DFT results

Within HISS, nitrogen on the oxygen site near the interface of a-SiO₂ on a-InGaZnO₄ (1.1 Å deep in a-InGaZnO₄, measured from interface 2) (remark: one site in one model; the defect moves or rebonds away from this site; includes a wider rearrangement of the stack; an unsure charge correction; the same calculation in HSE06 missed its lab check) is found to have an ε(+5/+4) − E_VBM, a-InGaZnO₄ of 1.75 eV.